Simulation summary

Crystal & Space group & Method & Remark & Calculated band gap [eV] & experimental value \\
\hline
Na2ZnF4 & Pbam & hybrid DFT (HSE06) & - & 6.87 & - \\
Au4In3Sn2Sb & P3m1, #156 & r2SCAN+rVV10 & - & 0.00 & - \\
H14SiC4N2F6 & P-1, #2 & hybrid DFT (HSE06) & - & 9.22 & - \\
Pb5Bi2S8 & P-3m1, #164 & r2SCAN+rVV10 & - & 0.73 & - \\
GdO(NO2) & Cmme, #67 & hybrid DFT (HSE06) & - & 3.71 & - \\
Mg31InGe16 & I-43m, #217 & B3LYP & - & 0.00 & - \\
SrSmAlO4 & I4mm, #107 & hybrid DFT (HSE06) & 4f levels left out & 4.92 & - \\
ZrF4 & I4/mmm, #139 & r2SCAN+rVV10 & - & 5.33 & - \\
chalcopyrite MgSiP2 & I-42d & QSGW & - & 2.61 & band gap 2.03 eV (chalcopyrite, 298 K, pseudodirect, E perpendicular to c, photoconductivity) \\
Cs3Bi & Fm-3m & hybrid DFT (HSE06) & - & 0.95 & band gap 0.55 eV (β) \\
Sr3Bi2O & Pbam, #55 & hybrid DFT (HSE06) & without spin-orbit coupling & 0.11 & - \\
Sr16CdZn7P16 & P1 & HSEsol & - & 1.51 & - \\
Mg15PbSn16As16P16 & C2, #5 & HSEsol & - & 0.90 & - \\
HfZr2N2 & Immm, #71 & hybrid DFT (HSE06) & - & 0.00 & - \\
PbMg16Cd7Te8Se16 & Pm & HSEsol & - & 1.96 & - \\
Sm2S3 & Pnma, #62 & HSE06+D3 & 4f levels left out & 1.36 & band gap 1.71 eV (orthorhombic) \\